Simulation summary

formula, case, theory, remark, result
bare TiN(100), "reaction Ru(tmm)(CO)3 → Ru(tmm)(CO)2* + CO* (Ru(tmm)(CO)3 = tricarbonyl(trimethylenemethane)ruthenium) at a full inhibitor layer of benzaldehyde (bound by benzaldehyde → benzaldehyde*; 2.2 per nm²), less one molecule per cell,, 1.78 nm² cell", optB88-vdW//r²SCAN+rVV10, "not checked against measurements; a higher saddle may lie on the way; from a constrained structure, not a true saddle", "saddle-point energy relative to the isolated reactants -0.26 eV; surface reaction barrier starting from the adsorbed state 0.79 eV; ETS(inhibited) − ETS(uninhibited), each at its best site 0.31 eV"
amorphous HfO2 with 6.7×10¹⁴ OH/cm², "reaction O-H* + HfCpCl3 → O-Hf(C5H5)Cl2* + HCl (HfCpCl3 = trichloro(cyclopentadienyl)hafnium) at a full inhibitor layer of acetylacetone (enol) (bound by Hacac + OH* → C5H7O2* + H2O; 3.3 per nm²), less one molecule per cell,, surface cell area 1.19 nm²", ωB97M-V//r²SCAN+rVV10, "not checked against measurements; one patch of a glass that a learned potential made; the inhibitors move aside, over an unknown barrier", net reaction energy with reactants and products at infinite separation -0.04 eV
clean W(110), "reaction C2H6Si* → CH3* + CH3Si* at a full inhibitor layer of dichlorodimethylsilane (bound by SiMe2Cl2 → SiC2H6* + 2 Cl*; 2.0 per nm²), surface cell area 1.48 nm²", r²SCAN+rVV10, other bonds change too, q_Bader of the reacting W atom at the transition state 0.26 e; q_Bader of the reacting Si atom at the transition state 0.72 e; q_Bader of the reacting C atom at the transition state -0.46 e
amorphous SiO2 with 4.1×10¹⁴ OH/cm², "reaction [C2H3O2]* + CoCp(CO)2 → [C2H3O2]Co(C5H5)(CO)* + CO (CoCp(CO)2 = dicarbonyl(cyclopentadienyl)cobalt) at a full inhibitor layer of acetic acid (bound by AcOH + OH* → C2H3O2* + H2O; 3.4 per nm²), 1.45 nm² surface unit cell, gas-phase pressure of 10 Pa", transition-state theory on ωB97M-V//r²SCAN+rVV10, not checked against measurements; one patch of a glass that a learned potential made; the slab has a lower form; with estimated vibrations, −kB d ln k_des/d(1/T) of the gaseous product at 250 °C 0.20 eV; log10 of the desorption rate constant of the gaseous product in s⁻¹ at 250 °C 12.9